Calculated properties

triclinic NiNb₂S₄TeSe (P-1, no. 2) was studied in HISS+SOC (remark: doubtful: it includes the strain energy of another functional's geometry), where its mixing enthalpy with respect to C2/m NiNb₂S₄Se₂ and C2/m NiNb₂S₄Te₂ equals -0.495 meV atom⁻¹.
Within r2SCAN, Ni2Nb4S8Te3Se (P1) (remark: doubtful: it includes the strain energy of another functional's geometry) is found to have a mixing enthalpy with respect to C2/m NiNb₂S₄Se₂ and C2/m NiNb₂S₄Te₂ of -0.178 meV atom⁻¹.